Q: What does harmonic transition-state theory on r²SCAN+rVV10//rev-vdW-DF2 give for the decomposition of adsorbed SiH$_{3}$N(C(CH$_{3}$)(NCH(CH$_{3}$)$_{2}$))(CH(CH$_{3}$)$_{2}$) to adsorbed N,N'-diisopropylacetamidinate and adsorbed SiH$_{3}$ on the Ni termination of δ-Ni$_{2}$Si(100) (indexed with b < a < c) (iPr-amd: N,N'-diisopropylacetamidinate) (remark: the same calculation in rev-vdW-DF2 missed its lab check on barriers; a lower, chelated state may have been missed; it probably has a faster way to split)?
A: The log10 of the rate constant of the forward reaction in s⁻¹ at 200 °C is 2.5, the log10 of the rate constant of the forward reaction in s⁻¹ at 300 °C is 4.3 and the log10 of the rate constant of the forward reaction in s⁻¹ at 400 °C is 5.5.

Task: estimate the optB86b-vdW on r²SCAN geometries result for gallium diffusion by exchange with a vacancy in tungsten disilicide [#139] (occupying the Si lattice site, associated with a missing Si atom) (remark: not checked against measurements; may not be converged with the cell's size).
Answer: impurity–vacancy binding energy (positive if attractive) -0.13 eV

Q: What does r2SCAN give for an O atom (bonded to 2 In and 1 Ga; to 2 In and 2 Ga without the defect; 3.14 Å from the defect) at interstitial H (charge -1; as H on metal; nearest metals Ga at 1.6 Å, In at 1.9 Å, Ga at 2.9 Å, Ga at 3.3 Å and In at 3.6 Å) in amorphous In-Ga-O with In:Ga = 1:2 (remark: not checked against measurements; a learned potential made the glass; usually not the lowest form at this charge; without the cell's charged background, about 0.2 eV higher per unit of positive charge; with the core hole its sign may differ)?
A: The O 1s binding energy shift without final-state effects, relative to the O average in the defect-free film is -0.41 eV and the initial-state ΔBE(O 1s) vs. the same atom without the defect is -0.06 eV.

Task: estimate the r²SCAN on r²SCAN+rVV10 geometries result for the reaction Si-C + HBr → Si-Br + H-C of one molecule with one Si-C bond in amorphous SiOCN with 11% H (modelled as Si40O40N18C10H14) (at one 1.88 Å bond picked as typical, with the attacked Si bonded to 2 O, 1 N and 1 C, and the leaving C to 2 H and 2 Si at angles of 106°, 106° and 129° to the bond) (remark: not checked against measurements; the glass is a bond-switching model).
Answer: energy of the pre-reaction complex relative to the gas-phase molecule and the bare glass -0.23 eV

Task: estimate the collision-limit rate theory on r²SCAN-D4//ωB97X-D3(BJ) result for the protonolysis reaction MoH(O)$_{2}$Cl(g) + H$_{2}$(g) → MoH$_{2}$(O)$_{2}$(g) + HCl(g) (remark: the same calculation in ωB97M-V missed its lab check on rates; no saddle was found, and the real rate may be far lower).
Answer: upper-bound log₁₀[k$_{∞}$(100 °C)/(cm³ molec⁻¹ s⁻¹)] -29.7, upper-bound log₁₀[k$_{∞}$(200 °C)/(cm³ molec⁻¹ s⁻¹)] -25.2, upper-bound log₁₀[k$_{∞}$(300 °C)/(cm³ molec⁻¹ s⁻¹)] -22.3 and upper-bound log₁₀[k$_{∞}$(400 °C)/(cm³ molec⁻¹ s⁻¹)] -20.3

Task: estimate the r²SCAN with semicore states result for an In atom (bonded to 5 O at 2.08 to 2.19 Å) (the lower in coupling of 2 such) in amorphous In-Ga-Zn oxide (In:Ga:Zn = 5:1:6) (defect-free, quenched sample 6) (remark: such values missed their lab check, which had only other elements; a learned potential made the glass).
Answer: ¹¹⁵In quadrupolar coupling constant C_Q 53 MHz

Task: estimate the HSE06 result for the nitrogen–indium complex (N$_\text{Ge}$–In$_\text{Ge}$) in diamond-cubic germanium [#227] (total magnetic moment 0 μB for q = 0 and 1 μB for q = -1) (remark: depends on the cell's size; such values missed their lab check).
Answer: Franck–Condon relaxation energy in charge state 0 after a vertical transition from charge state -1 0.03 eV, Huang–Rhys factor S for relaxation in charge state 0 from the geometry of charge state -1 2.0, 1D effective phonon energy ħΩ, charge 0, 0/-1 CCD 16 meV, Franck–Condon relaxation energy in charge state -1 after a vertical transition from charge state 0 0.03 eV, Huang–Rhys factor S for relaxation in charge state -1 from the geometry of charge state 0 1.8 and 1D effective phonon energy ħΩ, charge -1, 0/-1 CCD 16 meV

Task: estimate the DLPNO-CCSD(T)/CBS//B3LYP-D4 plus ωB97M-V/SMD solvation result for Si–O bond cleavage in Si(OH)$_{2}$F-OSiH$_{3}$ (a cluster model of SiO$_{2}$) by HF$_{2}$⁻ in aqueous solution (with 1 more explicit water and 1 M etchant, adduct-forming associative path) (remark: this method missed its lab check; with so few waters the barrier may be far off).
Answer: effective activation Gibbs energy at 25 °C (maximum rise above the lowest preceding minimum, reactants included) 34.0 kJ/mol and log₁₀(k$_{TST}$/s⁻¹) per bond (25 °C, [etchant] = 1 M) 6.8

Task: estimate the rev-vdW-DF2//r²SCAN+rVV10 result for the reaction NH3(g) → NH2* + H* (dissociative adsorption; NH2 goes to the Ga atom and H to the P atom) at two bonded surface atoms (bare Ga and bare P) on GaP(110) (clean surface) (1.25 nm² supercell) (remark: r2SCAN+rVV10 missed its lab check on barriers).
Answer: barrier height ΔE‡ referenced to the adsorbed reactant state 1.89 eV, energy of the activated complex with the isolated reactants taken as zero 0.59 eV and ΔE‡_rev 0.99 eV

Q: What does r2SCAN give for the silicon–molybdenum complex (Si$_\text{In}$–Mo$_\text{In}$) in bixbyite indium(III) oxide [#206] (charge +2, C1 symmetry, local vibrational mode: the 3rd highest of 4 found about its light atoms) (remark: its lab check passed, but had no case like this)?
A: The harmonic vibrational frequency shift on substituting ³⁰Si for the defect's ²⁸Si is -8.2 1/cm.

Q: What does B3LYP-D4/C-PCM give for the first transition state in the aqueous cleavage of the Ge-Ge bond of Ge(OH)3-GeH3 (a cluster model of germanium) by acid hydrolysis with H3O⁺ (3 further explicit waters, etchant at 1 mol/L, associative path; at this point: Ge-O forms and H transfer)?
A: The Ge-Ge bond distance (bond to the leaving group) is 2.434 Å, the imaginary frequency magnitude is 558 1/cm, the interatomic distance r(Ge-O) for the developing bond is 2.623 Å and the angle between the forming bond and the leaving-group bond is 78 °.

Task: estimate the HSE06 result for antisite phosphorus on the indium sublattice (P$_\text{In}$) in ZB indium phosphide (total magnetic moment 0 μB for q = +2 and 1 μB for q = +1) (remark: such barriers missed their lab check, and real ones can be far lower).
Answer: Marcus barrier height for electron trapping at the defect with charge +2 0.00 eV, height of the crossing point above the initial-state minimum in the configuration coordinate diagram, hole capture at q = +1 0.10 eV and Marcus hole-capture barrier, q = +1 0.21 eV

Task: estimate the r²SCAN with HSE06 band edges result for tantalum substituting for gallium (Ta$_\text{Ga}$) in Al$_{3}$GaP$_{4}$ [#215] (chemically ordered alloy).
Answer: E$_{ZPL}$ (hole capture, initial charge 0) 1.27 eV, Franck–Condon relaxation energy on hole trapping by the 0 charge state 0.16 eV, avg. phonon energy (h⁺ capture at q = 0) 46 meV, lower limit of the Huang-Rhys parameter for hole capture at q = 0 3.4, classical activation barrier to radiationless hole capture at a centre of charge 0 2.00 eV and emission bandwidth at room temperature for hole capture by a center of charge 0 0.24 eV

Q: What does transition-state theory on r²SCAN+rVV10 give for the etch step (*N)2(*NH)SiH + HF(g) + H2O(g) → (*N)2SiHF···*NH2 + H2O(g) (HF adding across the Si-N back bond (to *NH), with H2O as the proton's relay) on β-Si$_{3}$N$_{4}$(0001) with surface Si-H and NH densities of 6.0 and 6.0 nm⁻² (1.50 nm² surface cell) (remark: this method missed its lab check on barriers; a lower path may exist)?
A: The log₁₀[k(25 °C)/s⁻¹] for reaction from the adsorbed complex is -6.3, the log₁₀[k(250 °C)/s⁻¹] for reaction from the adsorbed complex is 1.1 and the log₁₀[k(600 °C)/s⁻¹] for reaction from the adsorbed complex is 4.9.

Task: estimate the r²SCAN+rVV10 result for the reaction Hf* + F* + C2H6(g) → Hf(C2H5)* + HF(g) at a top Hf atom (originally bonded to 6 F; already out on the surface, 6.3 Å from its lattice site) on F-covered monoclinic HfO$_{2}$($\bar{1}$11), 18.3 F atoms/nm² (1.31 nm² cell of a rebuilt version of the surface) (remark: not checked against measurements; the surface has many rebuilt forms, and lower ones may exist; the surface is metastable, as it has a lower form).
Answer: ligand uptake energy (negative = exothermic) 2.41 eV

Task: estimate the DD-RSH-CAM result for Ce substituting for Ge in alpha-quartz germania (remark: the carriers may be the host's own; a charge may not be stable; not checked against measurements).
Answer: q$_{max}$ (stable charge states) 2 e